complex of added fluorine and a trivalent carbon center (back-bonded to three Si) near the interface in SiO2-covered polar-face 4H-SiC, 1.0 Å inside 4H-SiC from interface 2, SiO2/4H-SiC on the (000-1) C face | r2SCAN (remark: one site in one model; shallow levels aren't counted; a lower structure may be missing) | stable charge state across the 4H-SiC band gap: 0.00 e